MACE-MPA-0 (machine-learned potential) predicts that trigonal O4SiTi (P321) has a lowest optical phonon frequency at Γ (imaginary shown as negative) of -49.20 1/cm.